{"formula": "GaAs", "case": "neutral Li at an interstitial site, 32-atom host supercell, Ga-rich regime", "xc": "r2SCAN", "remark": "doubtful", "E_f [eV]": 0.51}
{"formula": "NbWSi4", "sg": "Cmmm", "case": "neutral Nb on the W site, pure-element reservoirs, 36-atom supercell", "xc": "PET-OMat-S (machine-learned potential)", "E_f [eV]": -0.22}
{"formula": "spinel CdGa2O4", "sg": "Fd-3m", "case": "neutral Ga vacancy, 28-atom cell, from the pure elements", "xc": "SevenNet-0 (machine-learned potential)", "E_f [eV]": 8.46}
{"formula": "CuAlNBr", "sg": "I212121", "case": "neutral vacant Cu site, +1.6% biaxial epitaxial strain on (001) (ordered-phase indexing), 32-atom simulation cell, elemental phases as reference", "xc": "PET-OMat-S+D3(BJ) (machine-learned potential)", "E_f [eV]": 0.79}
{"formula": "MoVS2Se2", "sg": "P-6m2", "case": "neutral H interstitial, 24-atom cell, from the pure elements", "xc": "LDA", "remark": "doubtful: it includes the strain energy of another functional's geometry", "E_f [eV]": -0.46}
{"formula": "Mg2SnSiAs4", "sg": "C2", "case": "neutral Si on the Sn site, (110) biaxial strain ε = -3%, 32-atom cell, relative to the pure elements", "xc": "PBEsol", "E_f [eV]": -0.14}
{"formula": "LiPF6", "sg": "R-3", "case": "neutral Li self-interstitial, +3% biaxial epitaxial strain on (0001) (ordered-phase indexing), 32-atom simulation cell, elemental phases as reference", "xc": "PBE", "E_f [eV]": 0.12}
{"formula": "InLiO", "sg": "P4/mmm", "case": "neutral In interstitial, 24-atom cell, from the pure elements", "xc": "PBEsol", "E_f [eV]": 0.04}